Calculated properties

| formula | space group | case | theory | remark | result |
|---|---|---|---|---|---|
| Cr3Si-type Nb3Si | - | -1.2% isotropic strain within the (111) plane | PET-OMat-S (machine-learned potential) | - | energy relative to the unstrained cell 4.128 meV/atom; mean in-plane stress, positive in tension -3.364 GPa |
| Mg2CdGeS4 | Cm, No. 8 | +1% isotropic strain within the (001) plane | r²SCAN+rVV10 | - | energy relative to the unstrained cell 1.752 meV/atom; mean in-plane stress, positive in tension 1.547 GPa |
| Ni2Al3 | I4/mmm, No. 139 | +1.2% uniaxial strain parallel to [100] | AM05 | - | density of states within about 0.2 eV of the Fermi level 0.267 states/eV per atom |
| Hg6SSeTe4 | P3m1 | - | PBEsol+D3 | doubtful: it includes the strain energy of another functional's geometry | energy of formation -0.1 eV/atom |